Computed values

Hf₃GeN₂ (P6₃/mmc, #194), neutral Hf vacancy (6-fold site), 48-atom supercell, referenced to the pure elements
functional: DFT (PBEsol)
remark: doubtful
E_f: 3.1 eV

Nb₃Mo₃CN₅ (P3m1, #156), neutral C-on-N antisite (site 5 of 5), 48-atom supercell, referenced to the pure elements
functional: PET-MAD-S 1.6 (machine-learned potential)
E_f: 0.9 eV